DFT results

## MnCu$_{4}$Te$_{4}$ [#121], (001) surface plane, 11.8 Å thick layer
PET-OMat-S (machine-learned potential) results
surface energy γ: 0.46 J m-2

## NiBa$_{3}$O$_{4}$ [#167], Cd-on-Ni substitution, on 1 of 4 sublattice sites
HSE06 results
computed largest eigenvalue gap in the neighborhood of the Fermi level: 3.407 eV
computed energy of the lowest unoccupied state relative to the highest occupied state: 3.407 eV
net spin magnetization integrated over the cell: 6 μB
maximum site-projected spin moment: 1.536 μB

## Pd [Fm-3m], Re substituting for Pd, 6.25% Re
r²SCAN results
unit cell dimension a: 3.898 angstrom
average distance from the dopant site to its 12 nearest neighbors: 2.715 angstrom
lattice volume change on a per-atom basis: -0.833 %

## La$_{4}$N$_{2}$O [#166], (11$\bar{2}$0) surface plane, 3.6 Å thick layer
HSE06 results
computed electronic band gap: 0.00 eV

## GaFeZr [#189]
MACE-MPA-0 (machine-learned potential) results
V/N: 15.8 Å^3/atom

## MoTa$_{2}$Se$_{4}$Te$_{2}$ [#156], neutral missing Se atom (site 1 of 4), 36-atom host supercell
HSE12s results
remark: doubtful: the cells may differ in a second way, such as a distortion that only some of them made, so their differences needn't come from the stated change
DOS within ~0.4 eV of E$_{F}$: 0.328 states/eV per atom

## Y2ZrAs3 [I4/mmm], (100) surface, 8.0 Å film
LDA results
workfunction: 3.93 eV

## Zn$_{3}$Cd$_{3}$Se$_{5}$Te [#156], Cl-on-Se substitution (site 2 of 5), on 1 of 15 sublattice sites
r²SCAN results
unit cell dimension a: 4.264 angstrom
c-axis lattice parameter: 20.78 angstrom
average distance from the dopant site to its 4 nearest neighbors: 2.858 angstrom
lattice volume change on a per-atom basis: 2.148 %